First-principles data

PbTa2O6 (Pmma) by r²SCAN → mean electron mass 0.65 electron masses
HfGeSi2O8 (I-4m2) by LAK → mean electron mass 0.42 electron masses
BiNO2F6 (Cmmm) by r2SCAN+D3(BJ) → mean electron mass 0.92 electron masses
inverse perovskite Sr3GeO (Pnma), (001) plane strained biaxially by -0.75% by PBEsol (remark: doubtful: the gap is so narrow that the bands may be inverted) → mean electron mass 0.11 electron masses
cubic BaZrO3 by vdW-DF-C09 → mean electron mass 0.47 electron masses
YCuP2Te6 (P-31c) by r2SCAN+D3(BJ) → mean electron mass 0.76 electron masses
La2STeH2 (P-3m1) by WC → mean electron mass 0.35 electron masses
CdMgSeTe (R3m) by LDA → mean electron mass 0.12 electron masses